Computed values

According to r²SCAN on HSE06 geometries, Li on Ga's site next to Ti on Ga's site in β-Ga2O3 (space group C2/m) (charge +2, spin 3/2, on the Ga site with 4 O at a mean 1.84 Å and the Ga site with 6 O at a mean 2.00 Å, about Cs symmetry, nucleus: Ga with 6 O at 1.93 to 2.05 Å, 2.03 Å from the atom with the most spin, mean of 2 alike) (remark: the ground state is unsure; the isotropic part lacks core polarization; in a test radical the isotropic part was over 25% off the all-electron value) has an isotropic ⁶⁹Ga hyperfine coupling a of -22.2 MHz and an axial ⁶⁹Ga hyperfine coupling b (A∥ = a + 2b) of -0.32 MHz.
At the PBEsol on HSE06 geometries level, the Zn–B complex (ZnGa–BGa) in hexagonal GaN (charge 0, spin 1/2, about C1 symmetry, nucleus: Ga with 4 N at 1.92 to 1.94 Å, 1.94 Å from the atom with the most spin) (remark: the isotropic part lacks core polarization) shows an isotropic ⁶⁹Ga hyperfine coupling a of -74.9 MHz and an axial ⁶⁹Ga hyperfine coupling b (A∥ = a + 2b) of 3.06 MHz.